Simulation summary

| Formula | Symmetry | System | Theory | net spin moment [μ_B/atom] | expt. |
|---|---|---|---|---|---|
| L12 Ni₃Mn | Pm3̄m | - | DFT (LDA) | 1.17 | saturation moment per atom 1.1 μB (Cu3Au type, 0 K, ordered state) |
| nickel oxide | R3̄m | uniaxially strained by -2.4% along [0001] | DFT-PBEsol | 0.00 | - |